Simulation summary

At the r2SCAN meta-GGA level, a (11-20) slab of Ga4AlP3As2 in R3m (t_film = 3.9 Å) shows a theoretical minimum direct band gap of 2.344 eV.
According to DFT (PBEsol), La3NPBi in P2_1/m has a density of states N(E) averaged over approximately E_F ± 0.4 eV of 0.180 states/eV per atom.
At the HSE06 hybrid DFT level, a (001) slab of Ti3SiC in Pnma (t_film = 5.9 Å) shows a theoretical energy gap of 0.00 eV.
At the r2SCAN meta-GGA level, a neutral V vacancy (site 3 of 4) in V15Rh in Pm-3m (32-atom cell, V-rich) shows a defect formation energy of 2.91 eV.
At the DFT (PBEsol) level, CoNi5 in P4/mmm shows a mean atomic volume of 10.4 Å³ per atom.
According to r2SCAN meta-GGA, Ru2Co3Ni in Pm has a unit-cell parameter a of 6.051 Å, a b-axis lattice constant of 2.599 Å and a c lattice constant of 9.312 Å.
According to BEEF-vdW, a sheet of CaMnCl4 in P2/m (2 layers) has a conduction band minimum below the vacuum level of 4.63 eV.
At the DFT-LDA level, TlGaO2 in Ima2 shows a m_e* of 0.52 m_0.
According to DFT (PBEsol), a neutral missing sulfur atom (Va_{S}) (next to 1 Nb and 2 V) in a sheet of VMoNbS6 (27-atom supercell, elemental reference states) has a defect formation energy of 1.80 eV.
At the r2SCAN+rVV10 level, In substituting for Sn in a sheet of SnSeTe (1 in 8) shows a unit-cell parameter a of 3.941 Å, a separation of the outermost nuclei along the surface normal of 10.13 Å, an average distance from the dopant site to its 6 nearest neighbors of 2.866 Å and a relative variation of the area per atom of -1.107 %.
According to MS-B86bl, Zr3Ta2Ge3 in P6_3/mcm has a density of states N(E) averaged over approximately E_F ± 0.4 eV of 0.568 states/eV per atom.
At the DFT (PBEsol) level, a (110) slab of Nb2Al3 in C2/m (t_film = 9.7 Å) shows a density of states N(E) averaged over approximately E_F ± 0.2 eV of 0.625 states/eV per atom.